Task: estimate the HSE (33% exact exchange) defect energies in mass action result for Zn-doped GaP (10^17.24 cm⁻³) grown at 650 °C with an anion share of 0.5 (remark: in holes, at the solubility limit).
Answer: log10 of the doping limit per cm³ 18.32

Task: estimate the r²SCAN+rVV10 result for Ba2PtH (P-3m1).
Answer: formation energy -0.59 eV/atom